Bi(0001) on LiAlO2(100) (γ-LiAlO2 structure) by r2SCAN+rVV10 (remark: this method failed a lab check: a work of adhesion's change between two substrates) → work of separation 0.26 J/m², work of adhesion (at most twice the metal's surface energy) 0.26 J/m²
cubic perovskite SrNiO3 by DFT (r2SCAN) → mean spins by Hirshfeld partitioning (Ni) 0.81 μB
tetragonal SrLa2As2 [P4/mbm, tetragonal] by r2SCAN+rVV10 → quadrupole coupling size (La) 53.7 MHz, highest NQR line (La) 11.3 MHz, field gradient Vzz (As) 1.88 ×10²¹ V/m², field gradient's asymmetry (As) 0.43, quadrupole coupling size (As) 14.1 MHz, highest NQR line (As) 7.28 MHz
PtAgZn2 [Pmmm] by DFT (r2SCAN) → field gradient Vzz (Pt) -14.6 ×10²¹ V/m², field gradient's asymmetry (Pt) 0.73